Simulation summary

With RPBE, we obtain for GeO₂/Ge(001) interface with a nearby oxygen vacancy (1.9 Å into the amorphous GeO2 from interface 1, total charge 0, reaction: Ge-Ge + H2O → Ge-OH + H-Ge) (remark: one path at one site in one model; may include a change elsewhere in the stack; the products have a lower arrangement; not checked against measurements) a ΔEFS vs. neutral site + H₂O(g) of 1.00 eV.